Calculated properties

Within PET-OMat-S (machine-learned potential), the (11-20) surface of Cd3S2Te in P3m1 (4.3 Å film) is found to have an E_surf of 0.18 J m-2. Sn3Pd2RhY2La(010) in Amm2, #38 (film thickness 12.9 Å) was studied in GGA-PBEsol, where its E_surf equals 1.37 J m-2. Within HSE06, Zn4ZrHf(100) in Immm, #71 (film thickness 8.5 Å) (remark: doubtful: it includes the strain energy of another functional's geometry) is found to have an E_surf of 1.77 J m-2. GaCu2Ni3(100) in Cmmm, #65 (film thickness 11.0 Å) was studied in BEEF-vdW (remark: doubtful: it includes the strain energy of another functional's geometry), where its E_surf equals 1.72 J m-2. Within HSE06, In2CuSe3Cl(010) in Cm, #8 (film thickness 6.1 Å) is found to have an E_surf of 0.45 J m-2. Within GGA-PBEsol, the (11-20) surface of Mg2SeTe in R-3m (10.0 Å film) is found to have an E_surf of 0.68 J m-2. Within PET-OMAD-S (machine-learned potential), the (100) surface of CdHg2Te3 in I-4m2 (4.6 Å film) is found to have an E_surf of 0.17 J m-2. Al4NiCo2(11-20) in R3m, #160 (film thickness 4.1 Å) was studied in AM05 (remark: doubtful: it includes the strain energy of another functional's geometry), where its E_surf equals 2.11 J m-2. Within r²SCAN, OsCrTlO6(11-20) in P312, #149 (film thickness 10.2 Å) (remark: doubtful: it includes the strain energy of another functional's geometry) is found to have an E_surf of 0.18 J m-2. NiTaGe(010) in Pnma, #62 (film thickness 7.5 Å) was studied in GGA-PBEsol, where its E_surf equals 2.57 J m-2. The (100) surface of Nb5V in C2/m (4.8 Å film) was studied in HSE06 (remark: doubtful: it includes the strain energy of another functional's geometry), where its E_surf equals 2.20 J m-2. Within HSE06, NiCo4(010) in Immm, #71 (film thickness 3.5 Å) (remark: doubtful: it includes the strain energy of another functional's geometry) is found to have an E_surf of 1.83 J m-2. Within PBEsol+D3, the (110) surface of La3AuS6 in P-1 (3.6 Å film) (remark: doubtful: it includes the strain energy of another functional's geometry) is found to have an E_surf of 0.75 J m-2. InAuZr(110) in F-43m, #216 (film thickness 15.9 Å) was studied in r²SCAN, where its E_surf equals 1.79 J m-2. The (110) surface of YAlSi in I41md (5.7 Å film) was studied in GGA-PBEsol, where its E_surf equals 1.26 J m-2. Within MACE-MPA-0 (machine-learned potential), BiY4Te3(100) in I4/mmm, #139 (film thickness 12.2 Å) is found to have an E_surf of 0.29 J m-2.